r²SCAN+rVV10 run on MgCdTe2 (Pmc21) finished: rms vibrational amplitude of Mg in the a direction at 298 K = 0.145 Å, rms displacement of Mg along the b axis at 298 K = 0.146 Å, √⟨u_c²⟩ of Mg at 298 K = 0.147 Å, rms vibrational amplitude of Cd in the a direction at 298 K = 0.152 Å, rms displacement of Cd along the b axis at 298 K = 0.155 Å, √⟨u_c²⟩ of Cd at 298 K = 0.157 Å